Calculated properties

We ran PBEsol on LuPt5P (space group P4/mmm) and found that its electronic DOS in a window of about ±0.4 eV centered on the Fermi energy is 0.241 states/eV per atom. We ran PET-OMAD-S (machine-learned potential) on the (111) facet of K2PtCl6-type Rb$_2$HfCl$_6$ (17.5 Å film) and found that its surface energy γ is 0.04 J/m2. When $\mathrm{V_{Mo}}$[0] in Ba$_2$MoO$_4$ (space group I4/mmm, #139) (35-atom cell) is calculated with TM, the electronic DOS in a window of about ±0.4 eV centered on the Fermi energy is 0.321 states/eV per atom. When $\mathrm{S_{Cl}}$ (site 2 of 2) in NiCl$_2$ (space group P6$_3$mc, #186) (1 in 16) is calculated with rVV10, the net magnetic moment of the simulation cell (spin only) is 15 μB and the largest atomic spin magnetic moment is 1.486 μB. We ran N12 on the (100) facet of SrAu$_2$Al$_2$ (space group P4/nmm, #129) (6.7 Å film) (remark: doubtful) and found that its electronic DOS in a window of about ±0.2 eV centered on the Fermi energy is 0.508 states/eV per atom. We ran HSE06 on TaMn (space group Pm-3m) and found that its theoretical band gap is 0.00 eV. When AgInSeTe (space group R3m) is calculated with MACE-MPA-0 (machine-learned potential), the formation energy is -0.31 eV/atom. When MgSnP (space group P4/nmm, #129) is calculated with r2SCAN, the volume per atom is 26.4 A^3/atom.